formula	case	functional	remark	result
fluorinated (-111)-oriented slab of monoclinic ZrO2 with 18.0 × 10¹⁴ fluorine atoms per cm²	ligand transfer F* + CCl4 → Cl* + CFCl3, which hands Cl to a top Zr atom (originally bonded to 5 F and 3 O), 1.33 nm² cell	rev-vdW-DF2//r2SCAN+rVV10	not checked against measurements; the starting site has a lower form; the surface is metastable, as it has a lower form	adsorption energy before reaction (negative if bound) -0.35 eV; reaction energy (from the separated reactants to the adsorbed products, before desorption) 0.62 eV; reaction energy (from the separated reactants to the separated products, in the surface's lowest form found) 0.23 eV
one cesium atom on an unsupported 1T-phase HfS2 monolayer with one sulfur vacancy on the upper side	where it lands from below	r2SCAN+rVV10	-	Bader charge of Cs 0.90 e; Hirshfeld moment of Cs 0.00 μB; net spin moment 1 μB; shortest Cs-S distance 3.40 Å